First-principles data

Crystal, Symmetry, Case, Method, Remark, Result, lab value
B31 nickel monosilicide, -, -, DFT-r2SCAN, doubtful: it includes the strain energy of another functional's geometry, formation energy per atom -0.47 eV/atom, formation enthalpy = -85.3 kJ/mol (298 K)
monoclinic intermetallic WMo2, "C2/m, no. 12", "(010) slab, 6.6 Å thick", DFT-PBEsol, -, "near-Fermi-level density of states (DOS, window half-width ≈ 0.2 eV) 0.986 states/eV per atom", -
monoclinic selenium monosulfide (SeS), "P2, no. 3", -, DFT (LDA), -, directionally averaged hole effective mass (harmonic mean) 0.253 m0, -
cubic calcium hexaboride (CaB6), "Pm-3m, no. 221", "(110) slab, 8.8 Å thick", DFT-PBEsol, -, E_vac − EF 5.11 eV, CaB6 (Pm-3m): work function = 2.86 eV (thermionic emitter)
rhombohedral Ca3SiO5, R3m, "Cl substituting for O (site 6 of 9), 1 in 15", DFT-r2SCAN, -, substitution energy 5.02 eV, -
GeSi9C4, Cm, "neutral Si vacancy (site 5 of 9), 42-atom cell, from the pure elements", PET-OMAD-S (machine-learned potential), -, defect formation enthalpy ΔHf 1.58 eV, -
rhombohedral alumina (Al2O3), "R-3, no. 148", "(11-20) slab, 7.2 Å thick", DFT-PBE, doubtful: it includes the strain energy of another functional's geometry, surface energy σ 1.70 J/m2, Al2O3 (phase not stated): mean surface energy = 0.905 J/m² (polycrystal)
zinc rhodium oxide spinel, -, -, DFT-PBE, -, ρ 6.959 g/cm^3; mean nearest-neighbour distance 2.039 Å; unit-cell edge length a 8.617 Å; average distance between Zn and its 4 nearest neighbours 2.029 Å, "a = 8.506 Å (spinel, single crystal, X-ray diffraction)"
orthorhombic intermetallic AgInSn, "Amm2, no. 38", "(010) slab, 6.9 Å thick", DFT-r2SCAN, -, E_vac − EF 4.14 eV, -
rhombohedral ordered Ge0.1Si0.9, "R3m, no. 160", "P on the Si site (P_Si) (site 9 of 9), doped with 11.1% phosphorus", DFT-r2SCAN, -, theoretical E_gap (HOMO-LUMO) 0.000 eV, -
4H-germanium, -, "(0001) slab, 6.7 Å layer with hydrogen surface passivation", revPBE, -, valence band maximum below the vacuum level 4.58 eV, -
trigonal intermetallic Ru2Ni, "P-3m1, no. 164", "(11-20) slab, 6.6 Å thick", DFT-PBE, -, E_vac − EF 4.46 eV, -
Nb6BC3, C2, "neutral Nb vacancy (site 4 of 4), 30-atom cell, from the pure elements", DFT-PBEsol, -, defect formation enthalpy ΔHf 3.53 eV, -
MnPSeS2, -, atomically thin sheet, DFT-PBEsol, not the ground state, magnetic moment 0.92 μB/atom, -
monoclinic aluminum tantalate (AlTaO4), "P2/c, no. 13", "(001) slab, 4.9 Å thick", DFT-PBE, -, valence band maximum below the vacuum level 6.77 eV, -
cubic strontium hexaboride (SrB6), "Pm-3m, no. 221", "neutral B-site vacancy (V_B), 56-atom supercell, B-rich conditions", r²SCAN+rVV10, doubtful: it includes the strain energy of another functional's geometry, defect formation enthalpy ΔHf 4.86 eV, -
monoclinic intermetallic AgAl5, "P2/m, no. 10", -, PET-OMat-S (machine-learned potential), -, formation energy per atom -0.01 eV/atom, -
Zr3Cl4F2, -, atomically thin sheet, PBEsol+SOC, -, valence band maximum below the vacuum level 4.03 eV, -
aluminum nitride (AlN), -, "(110)-cut slab, thickness ≈ 11 Å, In substituted for the outermost Al", DFT-PBEsol, -, valence band maximum below the vacuum level 4.60 eV, -
Cd3Se2Te, P3m1, "(11-20) surface, 8.8 Å film", DFT-PBE, -, E_vac − E_CBM 4.09 eV, -
face-centered cubic actinium, -, "(110) slab, 7.8 Å thick", DFT (LDA), -, theoretical bandgap 0.00 eV, -
hexagonal intermetallic CaMg4Y, "P-6m2, no. 187", -, DFT-PBEsol, -, volume 26.3 A^3/atom, -
tetragonal lithium silver chloride LiAgCl2, "P4/mmm, no. 123", -, GW (G₀W₀@PBEsol), -, theoretical bandgap 2.75 eV, -
HfZrTi2O8, P2, -, SevenNet-0 (machine-learned potential), -, formation energy per atom -3.26 eV/atom, -